Computed values

trigonal AlInY2N4 (P3m1, trigonal) was studied in DFT (PBEsol), where its single-crystal elastic constant C33 equals 156.5 GPa and its single-crystal elastic constant C44 equals 40.26 GPa.
Within DFT (PBEsol), TaZrCu (I4mm) is found to have a single-crystal elastic constant C33 of 234.5 GPa, a single-crystal elastic constant C44 of 54.00 GPa, a Hill-averaged Poisson ratio of 0.395, a polycrystalline P-wave velocity of 4.198 km/s, a transverse wave speed cT in a polycrystalline solid of 1.748 km/s and a θD^el of 229.3 K.
Within r2SCAN meta-GGA, trigonal GaIn2N3 (P3m1, trigonal) is found to have a single-crystal elastic constant C33 of 307.8 GPa, a single-crystal elastic constant C44 of 52.94 GPa, a Hill-averaged Poisson ratio of 0.316, a theoretical Vickers hardness (Hv, empirical model) of 9.670 GPa, a polycrystalline P-wave velocity of 5.971 km/s and a transverse wave speed cT in a polycrystalline solid of 3.100 km/s.
hexagonal AgH (P63mc, hexagonal) was studied in DFT-LDA, where its single-crystal elastic constant C33 equals 164.8 GPa, its single-crystal elastic constant C44 equals 26.90 GPa, its Hill-averaged Poisson ratio equals 0.386, its polycrystalline P-wave velocity equals 4.185 km/s, its transverse wave speed cT in a polycrystalline solid equals 1.803 km/s and its θD^el equals 277.4 K.
tetragonal SnGe3 (P-4m2, tetragonal) was studied in r2SCAN+rVV10, where its single-crystal elastic constant C33 equals 106.3 GPa, its single-crystal elastic constant C44 equals 52.53 GPa, its Hill-averaged Poisson ratio equals 0.227, its theoretical Vickers hardness (Hv, empirical model) equals 6.406 GPa, its polycrystalline P-wave velocity equals 4.678 km/s and its transverse wave speed cT in a polycrystalline solid equals 2.781 km/s.
Within PBE+D3(BJ), trigonal GaIn5Se5S (P3m1, trigonal) is found to have a single-crystal elastic constant C33 of 37.23 GPa and a single-crystal elastic constant C44 of 11.11 GPa.
rhombohedral AlBAs2 (R3m, rhombohedral) was studied in DFT-LDA, where its single-crystal elastic constant C33 equals 237.4 GPa, its single-crystal elastic constant C44 equals 52.75 GPa, its Hill-averaged Poisson ratio equals 0.232, its theoretical Vickers hardness (Hv, empirical model) equals 9.314 GPa, its polycrystalline P-wave velocity equals 6.358 km/s and its transverse wave speed cT in a polycrystalline solid equals 3.758 km/s.
red HgI2 was studied in DFT-LDA, where its single-crystal elastic constant C33 equals 19.00 GPa, its single-crystal elastic constant C44 equals 8.90 GPa and its Hill-averaged Poisson ratio equals 0.329. Measurements on it find a Poisson's ratio of 0.328 (tetragonal, 293 K, Hill average of single-crystal elastic constants, ultrasonic pulse).